crystal	space group	system	functional	remark	result
Ni5InSe	P4/mmm	-	v2-sregTM	-	density of states within about 0.4 eV of the Fermi level 0.610 states/eV per atom
NbAu2	P6/mmm	In at the Nb position (In_Nb), 1-in-9 replacement	optB86b-vdW	-	density of states within about 0.4 eV of the Fermi level 0.470 states/eV per atom
Ba4In2O	P2_1/m	neutral missing O atom (V_O), supercell size: 28 atoms	r2SCAN+D3(BJ)	-	density of states within about 0.4 eV of the Fermi level 0.793 states/eV per atom
TiCu2Ga	Fm-3m	-	r2SCAN	-	density of states within about 0.4 eV of the Fermi level 0.398 states/eV per atom
SrNiCuGa	R3m	-	r2SCAN	-	density of states within about 0.4 eV of the Fermi level 0.531 states/eV per atom
ZrTaSeTe3	P3m1	neutral missing Te atom (V_Te) (site 2 of 3), supercell size: 24 atoms	rMS-RPBEl	-	density of states within about 0.4 eV of the Fermi level 0.581 states/eV per atom
YSc2Pd4Zn	R-3m	-	optB88-vdW	-	density of states within about 0.4 eV of the Fermi level 0.629 states/eV per atom
BaAuIn2Ge	I4mm	Cd at the In position (Cd_In), 1-in-10 replacement	mBEEF	-	density of states within about 0.4 eV of the Fermi level 0.346 states/eV per atom
Cu	-	-	PBEsol	-	density of states within about 0.4 eV of the Fermi level 0.297 states/eV per atom
V2Ni13	P-1	-	r2SCAN	-	density of states within about 0.4 eV of the Fermi level 1.260 states/eV per atom
HfV2WN2	P4mm	-	r2SCAN	-	density of states within about 0.4 eV of the Fermi level 0.512 states/eV per atom
ScCu9In2	C2/m	neutral missing In atom (V_In), supercell size: 36 atoms	HSE06	-	density of states within about 0.4 eV of the Fermi level 0.365 states/eV per atom
TaWSi4	C2/m	-	PBEsol	-	density of states within about 0.4 eV of the Fermi level 0.247 states/eV per atom
Ti7Al	Fm-3m	-	HSE06	-	density of states within about 0.4 eV of the Fermi level 0.986 states/eV per atom
SrAu4Zn6	P-6m2	Cd at the Au position (Cd_Au) (9-fold site), with 8.33% cadmium	MS-B86bl	-	density of states within about 0.4 eV of the Fermi level 0.357 states/eV per atom
Sc2IrCu	Fm-3m	Zr at the Sc position (Zr_Sc), 1-in-16 replacement	HSE06	-	density of states within about 0.4 eV of the Fermi level 0.466 states/eV per atom
PuRh2Si2	I4/mmm	-	GAM	not the ground state	density of states within about 0.4 eV of the Fermi level 1.455 states/eV per atom; spin polarisation near the Fermi level 70.24 %; largest spin moment on one atom 5.296 μB
Ca4Cu3NiSi8	C2/m	-	HISS	-	density of states within about 0.4 eV of the Fermi level 0.208 states/eV per atom; energy of mixing from CaNiSi2 and CaCuSi2 in the P63/mmc structure -7.068 meV/atom
Ca2Ir3AuGe4	P-4m2	neutral missing Ca atom (V_Ca), supercell size: 40 atoms	LDA	-	density of states within about 0.4 eV of the Fermi level 0.564 states/eV per atom
Ti2AgAl3	R-3m	neutral He in an interstitial position (He_i), supercell size: 24 atoms	PBEsol	-	density of states within about 0.4 eV of the Fermi level 0.770 states/eV per atom; spin polarisation near the Fermi level -3.24 %
LaRh2P2	I4/mmm	neutral missing Rh atom (V_Rh) (5-fold site), supercell size: 30 atoms	HISS	-	density of states within about 0.4 eV of the Fermi level 0.292 states/eV per atom
Y2Ir3Ga	P6_3/mmc	Zn at the Ga position (Zn_Ga), 1-in-6 replacement	r2SCAN	-	density of states within about 0.4 eV of the Fermi level 0.622 states/eV per atom
NbCoCu	Amm2	Mn substituting for Co (6-fold site), 1 in 12	HSE06	-	density of states within about 0.4 eV of the Fermi level 0.562 states/eV per atom; spin polarisation near the Fermi level -10.85 %; net spin moment of the cell 32.92 μB; largest spin moment on one atom 3.817 μB
Ti3Ir2Si3	Cmcm	Cu at the Ir position (Cu_Ir), 1-in-12 replacement	PBEsol	-	density of states within about 0.4 eV of the Fermi level 0.651 states/eV per atom
Ag8Al	I4/mmm	-	r2SCAN	-	density of states within about 0.4 eV of the Fermi level 0.266 states/eV per atom
ordered In0.5Ga2.5N2As	Cm	neutral missing N atom (V_N) (site 2 of 4), supercell size: 36 atoms	HSE06	-	density of states within about 0.4 eV of the Fermi level 0.088 states/eV per atom
Ti2TaPt3	Imma	Nb at the Ti position (Nb_Ti) (next to 8 Pt, 2 Ta and 2 Ti), 1-in-12 replacement	HISS	-	density of states within about 0.4 eV of the Fermi level 0.518 states/eV per atom
NbVW	Imma	neutral missing vanadium atom (Va_V), supercell size: 36 atoms	r2SCAN	-	density of states within about 0.4 eV of the Fermi level 0.640 states/eV per atom
La2AuZn4Al3	P-4m2	neutral missing Al atom (V_Al) (5-fold site), supercell size: 30 atoms	PBEsol	-	density of states within about 0.4 eV of the Fermi level 0.558 states/eV per atom
PdNiIn2Bi	P3m1	neutral missing Bi atom (V_Bi), supercell size: 30 atoms	r2SCAN	-	density of states within about 0.4 eV of the Fermi level 0.462 states/eV per atom
WMoSTe3	Pm	neutral S vacancy (next to 2 Mo and 1 W), 24-atom cell	r2SCAN+SOC	-	density of states within about 0.4 eV of the Fermi level 0.345 states/eV per atom
Mn4FeGe3	P-31m	neutral missing Mn atom (V_Mn) (8-fold site), supercell size: 32 atoms	HSEsol	-	density of states within about 0.4 eV of the Fermi level 0.299 states/eV per atom; spin polarisation near the Fermi level -22.09 %; net spin moment of the cell 62.62 μB; largest spin moment on one atom 3.857 μB